DFT results

Crystal, System, Theory, Remark, Result
amorphous indium-zinc oxide (2:1 In:Zn), "In atom (bonded to 6 O; 3.72 Å from the defect) at interstitial H (charge -1; as H on metal; nearest metals Zn at 1.6 Å, Zn at 2.4 Å, In at 2.7 Å, In at 3.3 Å and In at 3.4 Å)", LAK on r²SCAN geometries, "such values missed their lab check, which had only other elements; a learned potential made the glass; usually not the lowest form at this charge", indium-115 quadrupolar coupling C_Q -164 MHz
amorphous In-Ga oxide (In:Ga = 2:1), "In atom (bonded to 6 O; 3.88 Å from the defect) at interstitial H (charge -1; as a hydroxyl; nearest metals Ga at 2.3 Å, In at 2.4 Å, In at 2.5 Å, In at 2.7 Å and In at 2.8 Å)", r²SCAN, "such values missed their lab check, which had only other elements; a learned potential made the glass; it may ionize in a larger cell; metals trap two of the electrons, and in HSE06 such forms are almost never as stable as charge +1; the sign means little, as η is near 1", indium-115 quadrupolar coupling C_Q 159 MHz; quadrupolar asymmetry 0.97
a-InGaZnO (In:Ga:Zn = 10:1:1), "In atom (bonded to 4 O; to 5 O without the defect; 2.34 Å from the defect) at an O vacancy (charge +2; the missing O was bonded to 3 In and 1 Ga; nearest metals Ga at 2.2 Å, In at 2.3 Å, In at 2.8 Å and Ga at 3.9 Å)", LAK on r²SCAN geometries, "such values missed their lab check, which had only other elements; a learned potential made the glass; includes a lasting rearrangement of the glass", indium-115 quadrupolar coupling C_Q -172 MHz
amorphous-phase In2O3, "In atom (bonded to 5 O; 2.60 Å from the defect) at an O vacancy holding two H (charge +2; as one H on metal and a hydroxyl; the missing O was bonded to 4 In; nearest metals In at 2.0 Å, In at 2.3 Å, In at 2.4 Å, In at 2.9 Å and In at 4.0 Å)", LAK on r²SCAN geometries, "such values missed their lab check, which had only other elements; a learned potential made the glass", indium-115 quadrupolar coupling C_Q -157 MHz
a-InGaZnO (In:Ga:Zn = 4:1:1), "In atom (bonded to 5 O; to 6 O without the defect; 2.76 Å from the defect) at an O vacancy holding one H (charge +1; as H on metal; the missing O was bonded to 4 In; nearest metals In at 2.1 Å, In at 2.2 Å, In at 2.3 Å, In at 2.8 Å and In at 3.8 Å)", r²SCAN, "such values missed their lab check, which had only other elements; a learned potential made the glass", indium-115 quadrupolar coupling C_Q -189 MHz; quadrupolar asymmetry 0.67
amorphous indium-gallium oxide (1:1 In:Ga), "In atom (bonded to 5 O; 3.09 Å from the defect) at interstitial H (charge +1; as a hydroxyl; nearest metals In at 2.5 Å, Ga at 2.7 Å, In at 2.7 Å, In at 2.8 Å and Ga at 2.9 Å)", r²SCAN, "such values missed their lab check, which had only other elements; a learned potential made the glass", indium-115 quadrupolar coupling C_Q 163 MHz; quadrupolar asymmetry 0.81
amorphous indium-gallium oxide (3:1 In:Ga), "In atom (bonded to 5 O; 3.50 Å from the defect) at an O vacancy (charge 0; the missing O was bonded to 3 In and 1 Ga; nearest metals Ga at 1.6 Å, In at 2.0 Å, In at 2.3 Å, In at 2.7 Å and Ga at 3.4 Å)", LAK on r²SCAN geometries, "such values missed their lab check, which had only other elements; a learned potential made the glass; it may ionize in a larger cell", indium-115 quadrupolar coupling C_Q 176 MHz
a-InGaZnO (In:Ga:Zn = 3:1:1), "In atom (bonded to 5 O at 2.04 to 2.19 Å), pristine structure from quench run 7", r²SCAN, "such values missed their lab check, which had only other elements; a learned potential made the glass", indium-115 quadrupolar coupling C_Q 309 MHz; quadrupolar asymmetry 0.35
amorphous indium-gallium oxide (1:5 In:Ga), "In atom (bonded to 5 O at 2.13 to 2.20 Å), pristine structure from quench run 8", HSE06 on r²SCAN geometries, "such values missed their lab check, which had only other elements; a learned potential made the glass", indium-115 quadrupolar coupling C_Q 248 MHz
amorphous In-Zn oxide (In:Zn = 5:1), "In atom (bonded to 5 O at 2.06 to 2.30 Å) (the lower in coupling of 2 such), defect-free, quenched sample 5", r²SCAN, "such values missed their lab check, which had only other elements; a learned potential made the glass", indium-115 quadrupolar coupling C_Q -230 MHz; quadrupolar asymmetry 0.55
a-InGaZnO (In:Ga:Zn = 5:1:6), "In atom (bonded to 6 O; 3.15 Å from the defect) at interstitial H (charge -1; as H on metal; nearest metals Zn at 1.6 Å, In at 2.6 Å, Zn at 2.7 Å, Ga at 3.1 Å and Zn at 3.1 Å)", LAK on r²SCAN geometries, "such values missed their lab check, which had only other elements; a learned potential made the glass; usually not the lowest form at this charge; includes a lasting rearrangement of the glass", indium-115 quadrupolar coupling C_Q -170 MHz
amorphous In-Ga-Zn oxide (In:Ga:Zn = 1:4:1), "In atom (with a share of the trapped electrons; neighbours O at 2.12, 2.14 and 2.15 Å; nearest metal Ga at 2.72 Å; 3.57 Å from the defect) at interstitial H (charge -1; as a hydroxyl; nearest metals Ga at 2.5 Å, Ga at 2.5 Å, Ga at 2.7 Å, Ga at 2.9 Å and Zn at 2.9 Å)", HSE06 on r²SCAN geometries, "such values missed their lab check, which had only other elements; a learned potential made the glass; metals trap two of the electrons, and in HSE06 such forms are almost never as stable as charge +1; includes a lasting rearrangement of the glass", indium-115 quadrupolar coupling C_Q -343 MHz; quadrupolar asymmetry 0.33